{"compound": "InGaZnO4 (amorphous, quench rate = 270 K/ps)", "system": "In atom (bonded to 5 O; 2.84 Å from the defect) at interstitial H (charge +1; as a hydroxyl; nearest metals Ga at 2.4 Å, Ga at 2.6 Å, In at 2.7 Å, In at 2.8 Å and Ga at 2.9 Å)", "method": "r2SCAN", "remark": "not checked against measurements; a learned potential made the glass; without the cell's charged background, about 0.2 eV higher per unit of positive charge; with the core hole its sign may differ", "initial-state In 1s binding-energy shift (relative to its element's mean in the defect-free film) [eV]": 0.17, "initial-state In 1s binding-energy shift (relative to the same atom without the defect) [eV]": 0.19}